Computed values

formula  symmetry  case  method  remark  result
diamond cubic Si  Fd-3m  Au on Si's site next to Se on Si's site, charge +1, spin 1, about C3v symmetry, nucleus: Si with 4 Si at 2.35 to 2.36 Å, 5.92 Å from the atom with the most spin, mean of 6 alike  HSE06  the ground state is unsure  ∫(ρ↑ − ρ↓) dV over the atom's Voronoi cell 0.034 electrons; local s-channel spin population (PAW-sphere projection) 0.003 electrons; p-orbital spin population in the atom's PAW sphere 0.014 electrons; d-projected spin magnetization within the atom's PAW sphere 0.001 electrons
ordered Ga0.25Al0.75P  P-43m  Mg atom occupying a Ga lattice site (Mg_Ga), ordered alloy  HSE06  not checked against measurements  highest stable charge state 0.00 e; minimum stable charge q_min -1 e
B1 magnesium oxide  -  N-N pair (N_O–N_O), charge +1, spin 1/2, about D2h symmetry, nucleus: Mg with 4 O at 1.95 to 2.20 Å and 2 N at 1.97 Å, 1.97 Å from the atom with the most spin, mean of 2 alike  r2SCAN on HSE06 geometries  this charge is never the stable one  ²⁵Mg quadrupolar coupling constant C_Q 16.6 MHz; ∫(ρ↑ − ρ↓) dV over the atom's Voronoi cell -0.003 electrons
clean Mo(110) surface  -  band of the C-H stretch of CH3 bonded to Mo and Si (the highest in wavenumber of 3 such; 2 modes per cell) at the reacting site before the step F* + SiMe3* → SiMe3F (earlier: SiMe3F dissociates at its bond to F), 1.1 nm² surface cell  rev-vdW-DF2  such values missed their lab check in r2SCAN+rVV10  harmonic vibrational frequency (intensity-weighted average) 2944 cm-1
deprotonation of aqueous [Ga(C2H3N3)2(H2O)4]³⁺ to give [Ga(C2H3N3)2(OH)(H2O)3]²⁺ and H⁺  -  ligand, in any protonation state: 1,2,4-triazole  r2SCAN-D4/SMD//B3LYP-D4 with 12 explicit outer waters  the same calculation in ωB97M-V/SMD missed its lab check; the method's mean absolute error on like measurements is 2.6 log units; a structure keeps a stray imaginary mode  pK_a at 25 °C -1.2
aqueous oxidation of the Si-Si bond of Si(BH3⁻)(SiH3)(OH)-SiH3 (a cluster model of silicon with boron) by H2O2  -  3 addl. explicit H2O, 1 M etchant, alt. path (not lowest found), stepwise oxidation  LC-ωPBE-D3(BJ)/SMD//B3LYP-D4  this method missed its lab check  effective activation Gibbs energy at 25 °C (maximum rise above the lowest preceding minimum, reactants included) 153.7 kJ mol⁻¹
Al2O3 film on the Si(001) substrate  -  Si atom (bonded to 2 O at 1.70 to 1.80 Å and 2 Si at 2.41 to 2.44 Å; 0.0 Å from the defect's centre; 0.1 Å into the Si from the interface) at a Si dangling bond (backed by two Si and one O) (charge +1; 0.1 Å into the Si from the interface) in a stack  HSE06 ΔSCF  atoms' shifts narrowly missed their lab check; one small model of the interface; the frozen core made Si's shifts 12% too large in test molecules  ΔE_B(Si 2p) relative to the same atom in the defect-free system 2.03 eV
short-circuited metal-insulator-metal stack (metal: Au(111), insulator: wurtzite Ga0.67Sc0.33N(0001))  -  monodomain ferroelectric 8 cation layers thick, fcc Au strained to be commensurate with it, less abundant cation ordered into zigzag chains, sharp interfaces  r2SCAN+rVV10  not checked against measurements  lower principal misfit strain in the electrode fitted to the film (+ tensile, − compressive) -1.6 %; maximum principal strain of the electrode matched to the film (tensile positive) -1.6 %